DFT results

[r2SCAN+rVV10] clean InAs(110), reaction Sb (adatom) + As (top layer) → Sb (top layer) + As (adatom) (incorporation of an adatom), 1.57 nm² cell: mean Sb–host bond length (Sb as an adatom) = 2.97 Å, average bond length between Sb in the topmost layer and the host atoms = 2.80 Å